Calculated properties

Within r2SCAN+rVV10, a free-standing (110) film of 4 cation layers cut from polar orthorhombic (Pmn21) HfO2 (indexed on a 3.4 × 5.1 × 3.8 Å cell, bare) (remark: not checked against measurements) is found to have a projection of the mid-slab polar displacement onto its bulk direction, normalized by the bulk magnitude of 102 %, an absolute in-plane polar displacement of the cations with respect to the anions at mid-film of 0.322 angstrom and a size of the out-of-plane polar shift between the cation and anion sublattices in the middle of the film of 0.000 angstrom.
Within r2SCAN+rVV10, a freestanding ZrO₂ membrane with (100) faces and 5 cation layers, derived from the polar oIII polymorph (Pca2_1) (polar axis along c, clean surfaces) (remark: not checked against measurements; it may have no barrier to the lower form; only metastable) is found to have a projection of the mid-slab polar displacement onto its bulk direction, normalized by the bulk magnitude of 65 %, an absolute in-plane polar displacement of the cations with respect to the anions at mid-film of 0.189 angstrom and a size of the out-of-plane polar shift between the cation and anion sublattices in the middle of the film of 0.000 angstrom.